DFT results

La on Si's site with added H near the interface of nitrided SiO2 on the polar faces of 4H-SiC (2.9 Å into the 4H-SiC from interface 1, the Si face, (0001), of 4H-SiC against nitrided SiO2) was studied in hybrid DFT (HSE06) (remark: one site in one model; shallow levels aren't counted), where its stable charge with the Fermi level at the VBM of 4H-SiC equals 1 e and its stable charge with the Fermi level at the CBM of 4H-SiC equals -1 e.